DFT results

| crystal | space group | case | functional | remark | result |
|---|---|---|---|---|---|
| the gas-phase dissociative electron attachment e⁻ + Ta(NtBu)Cl3 → TaCl3⁻ + NtBu | - | - | PBE0-D3(BJ)//ωB97X-D3(BJ) | not checked against measurements; a ground state's spin is unsure | thermochemical threshold energy at 0 K 4.76 eV |
| alpha-quartz SiO2 | P3221 | F on O's site next to a vacancy of O, charge 0, C1 symmetry, local vibrational mode: the only one, mainly a stretch of Si-F, in a phonon gap | RPBE at r2SCAN's lattice | its lab check passed, but had no case like this; may lie within the host's longitudinal optical band | harmonic wavenumber 882 cm-1 |
| gas-phase electron-impact dissociative ionization e + BCl2(NCO) → BCl(NCO)⁺ + Cl + 2e | - | - | B2GP-PLYP-D3(BJ)//ωB97X-D3(BJ) | not checked against measurements | thermochemical threshold energy at 0 K 11.90 eV |
| clean W(110) | - | Cl atom (in Cl4Ta; bonded to Ta) of reacted TaCl5 (split into Cl4Ta (on W) and Cl (on W)), coverage 0.88 per nm² | r2SCAN+rVV10 | other products may be lower | bond length Cl-Ta 2.30 Å; height above the adsorbate-free surface's top heavy atom 3.7 Å |
| the aqueous conversion of [TiF5(H2O)]²⁻ (octahedral, doublet) to [TiF5]²⁻ (trigonal bipyramidal, doublet) | - | balanced by liquid water | ωB97M-V/SMD//B3LYP-D4 with no outer waters | not checked against measurements | standard Gibbs energy change at 25 °C 7.8 kJ/mol |
| indium gallium zinc oxide | P2/m | platinum-on-gallium substitution, Ga and Zn ordered in rows, charge 0, spin 1/2, about Cs symmetry, nucleus: O with 2 Zn at 1.97 Å, 1 Ga at 2.02 Å and 1 Pt at 2.18 Å, 2.18 Å from the atom with the most spin | HSE06 | - | isotropic ¹⁷O hyperfine coupling a -104 MHz; axial ¹⁷O hyperfine coupling b (A∥ = a + 2b) -38.4 MHz; quadrupole coupling eQVzz/h of ¹⁷O -4.40 MHz; field-gradient asymmetry η 0.11; net spin on the atom (in its Voronoi cell) 0.231 electrons; net s spin on the atom (in its PAW sphere) 0.014 electrons |
| clean Co(0001) | - | bis(ethylcyclopentadienyl)ruthenium adsorbed on a full inhibitor layer of 3-hexyne (bound by hexyne → C6H9* + ½ H2; 3.4 per nm²), 1.47 nm² cell | optB88-vdW//r2SCAN+rVV10 | not checked against measurements | molecular adsorption energy (negative if bound) -0.90 eV |
| O interstitial in amorphous In-Ga-O (In:Ga = 1:5) | - | at a site where it rests at charge 0 as a peroxide ion, with O bonded to Ga at 1.85 Å, Ga at 2.34 Å, and O bonded to Ga at 1.96 Å, In at 2.18 Å, Fermi level at the conduction band minimum, against ½O2 | HISS | a learned potential made the glass; not checked against measurements, and a related check on crystals missed; one site in one model | formation energy (charge 0) 1.13 eV |
| polar o-phase (Pca21) HfO2 (001) film with 6 layers of metal ions and vacuum on both sides | - | polar axis c, 1×2 cell, with 2 × (OH⁻ added on the positive face and H⁺ added on the negative face), doped with 1 Ce for Hf per 52 Å² cell, dopants in the middle layers | PBEsol on r2SCAN+rVV10 geometries | not checked against measurements; includes a lasting rearrangement of the host; sensitive to the arrangement of H; its sign can depend on which middle layer the dopants took | change on doping in the vacuum-level step (polarization's positive face minus polarization's negative face) 0.19 eV |
| polar orthorhombic (Pca21) HfO2 with Fe on 6.25% of the cation sites and compensating vacancies on 1.56% of the O sites | - | stress-free, one quasi-random Hf30Fe2O63 cell | HSE06 | not checked against measurements | mean optical permittivity 4.45 |
| Rh2Si | Pnma | vacancy on the rhodium sublattice, the 4c Rh site whose nearest neighbor is Si at 2.39 Å | r2SCAN + defect scattering theory | not checked against measurements | residual resistivity in the dilute limit (averaged over directions) 37.3 μΩ cm per at.%; residual resistivity in the dilute limit (along a) 40.9 μΩ cm per at.%; residual resistivity in the dilute limit (along b) 43.6 μΩ cm per at.%; residual resistivity in the dilute limit (along c) 27.3 μΩ cm per at.% |
| the gas-phase reaction SnH3Cl → SnH2Cl + H | - | - | PBE0-D3(BJ) | - | bond dissociation enthalpy at 298 K 298.8 kJ/mol; reaction entropy at 298 K and 1 bar 125 J/(mol K) |
| bare (001) surface of C54-TiSi2 | - | N atom (bonded to 2 H, and to Si and Ti of the surface) of intact adsorbed NH2, coverage 0.64 per nm² | RPBE ΔSCF on r2SCAN+rVV10 geometries | its lab check passed, but had no case like this; the thin slab distorts; the surface is metastable, as it has a lower form | core-level N 1s binding energy (from the Fermi level, calibrated to one measured line) 398.84 eV |
| 4H-SiC (P63mc) with P on 2.08% of the C sites (1.0×10²¹ cm⁻³) | - | periodic array of neutral dopants, site beside 4 Si (hexagonal), at the undoped r2SCAN lattice, site symmetry 3m, no spin-orbit coupling | r2SCAN | the same calculation in HSE06 missed its lab check; another form is close in energy, and other methods may prefer it | computed change in the band gap on doping (between the host-like band edges) -0.087 eV |
| reaction SbOF(g) → SbO(g) + F(g) | - | - | ωB97M-V//ωB97X-D3(BJ) | not checked against measurements | bond dissociation energy at 0 K 4.66 eV |
| gaseous RuOCl2 | - | name: dichlorooxoruthenium | ωB97X-D3(BJ) | a ground state's spin is unsure | Ru-O distance 1.588 Å; Ru-Cl distance (center to ligand) 2.194 Å; Cl-Ru-Cl angle 110 degrees; Cl-Ru-O angle 125 degrees |
| calcium-doped Hf0.25Zr0.75O2 in the polar Pca2_1 phase, Ca on 3.12% of cation sites with compensating V_O on 1.56% of O sites | - | stress-free, one quasi-random Zr24Hf7CaO63 cell | PBEsol | - | mean static permittivity (at fixed strain) 25.4; static permittivity along the long axis a (at fixed strain) 21.9; static permittivity along b (at fixed strain) 27.2; static permittivity along the polar axis c (at fixed strain) 27.1 |
| hydroxylated monoclinic HfO2(-111), with 2.3 terminal OH and 2.3 bridging OH per nm² | - | band of the bend of OH bonded to two Hf (mixed with the rock of CH3 bonded to Si; the lower in wavenumber of 2 such; one mode per cell) at the reacting site after the step O-H* + SiMe3Cl → O-SiMe3* + HCl, 1.3 nm² cell | r2SCAN+rVV10 | the product may have lower forms | share of the named motion in the band 49 % |
| gaseous GeMe(SiH3)⁻ | - | doublet, anion of: methyl(silyl)germanium | ωB97X-D3(BJ) | - | zero-point energy 1.608 eV |
| diamond cubic elemental silicon | Fd-3m | monovacancy, net spin 1 μB at charge +1 and 0 μB at charge 0 | HSE06 | the spin is unsure; may be wrong, to judge by measurements | transition level above valence band (+1/0) 0.15 eV; transition level below conduction band (+1/0) 0.99 eV |
| wurtzite-structure AlN with 16.7% of its cation sites occupied by Sc | - | (0001) film at -3% biaxial strain, one quasi-random Al40Sc8N48 cell, uniform polarization reversal through the layered hexagonal structure | r2SCAN+rVV10 | this method missed its lab check; real films switch at far lower fields | intrinsic coercive field from the path's steepest slope (forward) 45.0 MV/cm; intrinsic coercive field from the path's steepest slope (backward) 45.2 MV/cm |
| clean RuAl(110) slab | - | Cl atom (bonded to H, and to Ru of the surface) of intact adsorbed HCl, coverage 1.00 per nm² | RPBE ΔSCF on r2SCAN+rVV10 geometries | its lab check passed, but had no case like this; at best metastable, as a reacted form is lower | core-level Cl 2p3/2 binding energy (from the Fermi level, calibrated to one measured line) 200.64 eV |
| a-In–Ga–Zn–O with cation ratio In:Ga:Zn = 5:1:6 | - | Ga atom (bonded to 4 O; 3.58 Å from the defect) at interstitial H (charge -1; as H on metal; nearest metals Ga at 1.6 Å, Ga at 2.4 Å, Zn at 2.4 Å, Zn at 2.9 Å and In at 3.2 Å) | LAK on r2SCAN geometries | such values missed their lab check; a learned potential made the glass; usually not the lowest form at this charge | quadrupole coupling C_Q of ⁷¹Ga 15.1 MHz |
| vitreous ZrO2 | - | reaction Zr-O + HCl → Zr-Cl + H-O of one molecule with one Zr-O bond, at one 2.18 Å bond picked as typical, with the attacked Zr bonded to 7 O, and the leaving O to 3 Zr at angles of 102° and 103° to the bond | rev-vdW-DF2 on r2SCAN+rVV10 geometries | the same calculation in r2SCAN+rVV10 missed its lab check on reaction energies; a learned potential made the glass; other bonds change too; the search is unsure in glasses with a metal; the molecule splits at another bond first; the attacked bond doesn't fully break | reaction energy (from the free gas and the empty glass, negative if favourable) 1.05 eV |
| nickel monosilicide | Pnma | 0.2 at.% excess Ni | r2SCAN + transition-state theory with r2SCAN vibrations | this method missed its lab check on diffusion in compounds; a lower path may exist | Arrhenius activation energy at 300 °C of the net-transport (not tracer) diffusivity of Ni (along a) 2.14 eV; log10 of the net-transport (not tracer) diffusivity of Ni in cm²/s at 100 °C (along a) -32.9; log10 of the net-transport (not tracer) diffusivity of Ni in cm²/s at 300 °C (along a) -22.9; log10 of the net-transport (not tracer) diffusivity of Ni in cm²/s at 400 °C (along a) -20.0; prefactor of the net-transport (not tracer) diffusivity of Ni (along a) 9e-05 cm²/s; activation volume of the net-transport (not tracer) diffusivity of Ni (along a) 0.97 atomic volumes |
| interstitial H in the GeO2/Ge(001) interface region | - | 6.3 Å into the Ge from interface 1, bonded to 2 Ge at charge +1, bonded to 1 Ge at charge -1 | HSE06 | one site in one model; its depth differs with its charge; this method missed its lab check | effective correlation energy U (charge 0) -0.38 eV |
| decomposition of Si3H8* to SiH3SiH2SiH2* + H* over silicon-terminated tetragonal MoSi2(112) with preadsorbed oxygen (12.1 atoms/nm²) | - | 1.24 nm² cell | optB88-vdW//rev-vdW-DF2 | the same calculation in rev-vdW-DF2 missed its lab check on clean surfaces' barriers; the layer has a lower arrangement that the search missed; the surface itself rearranges; may include a further rebuilding of the surface; any barrier to entering the layer is left out; the saddle is mainly another motion than the bond's breaking | energy of the transition state relative to the gas-phase reactant -0.02 eV |
| gaseous CoMe2 | - | name: dimethylcobalt | B2GP-PLYP-D3(BJ)//ωB97X-D3(BJ) | not checked against measurements; spin-contaminated; an electronic state is unsure | vertical electron affinity 0.46 eV |
| the third intermediate in the aqueous cleavage of the Si-N bond of Si(OSiH3)(NH2)2-NHSiH3 (a cluster model of silicon oxynitride) by water (helped by H3PO4) | - | 3 further explicit waters, etchant at 1 mol/L, associative path; at this point: adduct | ωB97M-V/SMD//B3LYP-D4 | - | Si-N Wiberg bond order (bond to the leaving group) 0.66; intrinsic atomic orbital charge on the central Si 1.74 e; intrinsic atomic orbital charge on the leaving N -1.19 e |
| IrAl | Pm-3m | slip by 1/2[11-1] on (112) | PBEsol on r2SCAN geometries | not checked against measurements | fault energy after the whole slip (relaxed only along the normal) 1580 mJ/m² |
| gaseous SeH(iPr) | - | name: hydrido(isopropyl)selenium | PBE0-D3(BJ)//ωB97X-D3(BJ) | not checked against measurements | adiabatic ionization energy 8.53 eV |
| SiHCl3 adsorbed on bare Rh(111) | - | coverage 1.01 per nm², intact | r2SCAN+rVV10 | at best metastable, as a reacted form is lower in r2SCAN+rVV10 | net Bader charge on the adsorbate 0.02 e; work function change on adsorption -1.10 eV |